{"formula": "Co3Pt3Ni2", "sg": "No. 71", "xc": "PET-OMat-S (machine-learned potential)", "volume [Å³ per atom]": 12.8}